crystal  symmetry  functional  result
TaMoS₃Se  P3m1  LDA  cell volume per atom 18.3 A^3/atom
HgSiCS  P3m1  GGA-PBEsol  formation energy 0.21 eV atom⁻¹